Crystal	Space group	Theory	Result
cubic Ba2BiTaO6	#225	r2SCAN	incompressibility 141 GPa
orthorhombic CuGa2O(SeO3)3	#53	r2SCAN+U	max. atomic-sphere spin moment ms 0.72 Bohr magnetons; energy of the lowest competing magnetic order relative to the lowest altermagnetic order -2.2 meV per magnetic atom